Calculated properties

- Sc3Au2Zn4 (C2/m): SevenNet-0 (machine-learned potential) (remark: without LO-TO splitting) maximum zone-center phonon frequency (no LO-TO splitting) 204 cm-1
- C22H24Te4 (P-1): TASK (remark: doubtful) electron effective mass 5.26 mₑ
- CrRuCo4Al2 (R-3m): r2SCAN+rVV10 calculated band-gap energy 0.00 eV
- MgZn5Se6 (P3m1): MACE-MPA-0 (machine-learned potential) elastic modulus C$_{44}$ 20.13 GPa, isotropic Poisson ratio (VRH) 0.310, longitudinal sound velocity v$_{l}$ (polycrystalline) 4.311 km s⁻¹, isotropic aggregate V$_{S}$ 2.261 km s⁻¹, θ$_{D}$ from the mean sound velocity 259.9 K
- SnAu$_{2}$K$_{2}$Te$_{4}$ (C222): DFT-PBEsol volume per atom 31.4 Å³/atom
- Hf4MoWPb2 (P4/mmm), +1% biaxial strain in the (100) plane: MACE-MPA-0 (machine-learned potential) volume per atom 21.0 Å³/atom
- Ca3Cu2O5 (Immm), +0.5% biaxial strain in the (010) plane: DFT-PBEsol volume per atom 12.1 Å³/atom
- Al$_{2}$TeO$_{6}$ (P$\bar{3}$1m): HSE03 calculated smallest direct gap 3.487 eV